Crystal, Space group, Theory, Energy position of the first unoccupied 4f state from r²SCAN+U [eV], r2SCAN+U energy of the highest occupied 4f state [eV]
EuAg2SiSe4, #23, "r2SCAN+U, with Eu²⁺ and U = 5 eV", 8.4, -2.1
Eu2AlTaO6, R-3, "r2SCAN+U, with Eu²⁺ and U = 5 eV", 12.7, 2.1
EuSrSiO4, #63, "r2SCAN+U, with Eu²⁺ and U = 5 eV", 12.0, 1.5
Eu2PO3N, #12, "r2SCAN+U, with Eu²⁺ and U = 5 eV", 11.6, 1.3
EuBa2O3, #63, "r2SCAN+U, with Eu²⁺ and U = 5 eV", 12.2, 1.6
EuB4O7, #31, "r2SCAN+U, with Eu²⁺ and U = 5 eV", 13.3, 2.5
Eu2IF3, P-3m1, "r2SCAN+U, with Eu²⁺ and U = 5 eV", 12.2, 1.3
EuIF, #129, "r2SCAN+U, with Eu²⁺ and U = 5 eV", 11.5, 0.8
EuB2O2F4, #5, "r2SCAN+U, with Eu²⁺ and U = 5 eV", 12.6, 1.7
EuS2O3, #12, "r2SCAN+U, with Eu²⁺ and U = 5 eV", 11.4, 0.7
SrEu(HF2)2F2, P4mm, "r2SCAN+U, with Eu²⁺ and U = 5 eV", 15.5, 4.7
EuPO3F, #11, "r2SCAN+U, with Eu²⁺ and U = 5 eV", 13.3, 2.3
EuNaPO4, #156, "r2SCAN+U, with Eu²⁺ and U = 5 eV", 12.5, 2.1
Eu2HIF2, #156, "r2SCAN+U, with Eu²⁺ and U = 5 eV", 11.9, 1.3
rock-salt EuSe, -, "r2SCAN+U, with Eu²⁺ and U = 5 eV", 10.7, 0.4
EuLaRbF6, #174, "r2SCAN+U, with Eu²⁺ and U = 5 eV", 15.4, 4.5